Computed values

* Zr4CrZn3 (P4/mmm): PBEsol+DMFT largest local d moment surviving at long times in the paramagnet 0.732 μB, maximum short-time (τ = 0) d-shell moment 2.081 μB, quasiparticle mass enhancement factor m*/mb 1.256
* Mn2Co4Au2N (I4/mmm): DFT-LDA (remark: doubtful: it includes the strain energy of another functional's geometry) formation energy from the elements -0.03 eV per atom
* Li4UO5 (I4/m), (110) surface, 9.5 Å film: PBEsol+SOC E_vac − E_CBM 3.35 eV
* TaTi2Fe (Ama2): DFT (PBEsol) density of states N(E) averaged over approximately EF ± 0.4 eV 1.161 states/eV per atom
* (100) Rb2AgAuH6 surface (I4/mmm), film thickness 5.8 Å: DFT (r2SCAN) E_vac − E_CBM 1.63 eV
* Mg15Mn (P-6m2): DFT-LDA density of states N(E) averaged over approximately EF ± 0.4 eV 0.508 states/eV per atom, electron spin polarization in an energy window around EF -20.99 %, largest atomic spin magnetic moment 3.504 μB
* Sr2ScRuO6 (C2/m), neutral interstitial oxygen (O(i)), supercell of 30 atoms: DFT (r2SCAN) (remark: not the ground state) largest atomic shift in the host crystal 0.748 Å
* Cd2GeAs4 (Pnma), manganese incorporated on the germanium sublattice (MnGe), 1 out of 4: AM05 (remark: doubtful: the moment doesn't fit the electron count, so bands are partly filled on this k-mesh) cell spin magnetic moment 3.46 μB, largest atomic spin magnetic moment 3.471 μB
* ordered Sn0.25Ge0.75Se0.375S0.125Te0.5 (Pm): DFT (r2SCAN) (remark: doubtful) hole effective mass mh* harmonically averaged over directions 0.065 m₀
* ordered In0.5Ga0.125Al0.375P (Cm), neutral indium-site vacancy (VIn) (site 3 of 3), 32-atom simulation cell, with respect to the elemental phases: PET-OMat-S+D3(BJ) (machine-learned potential) defect formation energy 2.71 eV
* ScPdNiGa (F-43m), titanium incorporated on the scandium sublattice (TiSc), 1 out of 8: DFT (r2SCAN) substitutional energy 0.38 eV
* (10-10) MgCd2Zn3S6 surface (P31m), film thickness 5.9 Å: hybrid DFT (HSE06) calculated band gap Eg 3.55 eV